Computed values

r2SCAN gives F diffusion along the Σ13 (31-40)[0001] symmetric tilt grain boundary in hcp Ru (remark: this method missed its lab check) a ΔE for moving the solute from its most stable bulk Ru site to the segregation site (negative = downhill) of -1.86 eV. r2SCAN on HSE06 geometries predicts that a defect pair of an O vacancy defect and substitutional Mg on the Zr site in m-zirconium(IV) oxide (charge -1, spin 1/2, on the O site with 3 Zr at a mean 2.09 Å, about C1 symmetry, nucleus: Zr with 6 O at 2.04 to 2.26 Å, with the most spin) (remark: not checked against measurements) has an e²qQ/h (⁹¹Zr) of -49.4 MHz. RPBE//rev-vdW-DF2 predicts that TiBr4/Al3Ti(110) (Al termination, C2H5 precoverage 5.7 nm⁻²) (simulation cell of 1.4 nm² in the surface plane) (remark: the same calculation in rev-vdW-DF2 missed its lab check on clean surfaces; the program warned about an electronic state; it binds differently on the clean surface) has an E_ads − E_ads(clean surface), positive if weaker of 1.26 eV. ωB97M-V//r2SCAN+rVV10 predicts that the reaction N-H* + Cu(acac)2 → N-Cu(acac)* + Hacac (first ligand exchange) on beta-Si3N4 (0001) surface, 6.0 NH2/nm² + 6.0 NH/nm² (1.50 nm² slab cell) (remark: not checked against measurements) has an adsorption energy prior to reaction, negative for binding of -1.19 eV, a reaction energy ΔE, separated reactants → separated products of 0.53 eV, an energy of the separated products relative to the separated reactants, at the best site found of 0.01 eV, an E(adsorbed products) − E(separated reactants), before desorption of -0.23 eV and a product desorption energy of 0.76 eV.